Simulation summary

Formula	Symmetry	Method	Computed E_g [eV]
TiTa4Nb5	P4/mmm	MGGAC	0.00
YBiMo2N6	C2/c	HSE	2.21